Calculated properties

| Formula | Symmetry | System | Functional | Result |
|---|---|---|---|---|
| monoclinic InScZn<sub>2</sub>K<sub>2</sub>Cl<sub>12</sub> | C2 | - | DFT (PBEsol) | volume per atom 27 Å³/atom |
| monoclinic AgRbO<sub>2</sub> | C2/c | (100) facet, 16.3-Å-thick slab | vdW-DF-C09 | E<sub>vac</sub> − E<sub>VBM</sub> 4.8 eV |